When a single aluminum adatom on silver (111) subjected to 3% in-plane biaxial compression is calculated with r2SCAN+rVV10, the d$_{min}$(adatom–Ag) at the saddle point of the lowest-energy hopping path is 2.53 Å, the adatom height at the transition state of the easiest hop, relative to the clean surface's outermost atom is 1.99 Å, the Bader partial charge at the lowest-barrier hop's transition state is 0.74 e and the unsigned Hirshfeld spin moment of the adatom in the transition state for the easiest hop is 0.00 μ_B.